First-principles data

Ni on the W site (NiW) in scheelite-type barium tungsten oxide [#88] (substitution level 1/8) was studied in hybrid DFT (HSE06), where its theoretical largest E$_{g}$ near the Fermi energy equals 1.829 eV, its theoretical occupied-unoccupied gap equals 1.803 eV, its net spin magnetic moment per cell equals 4 μ_B and its largest atomic spin magnetic moment equals 1.217 μ_B.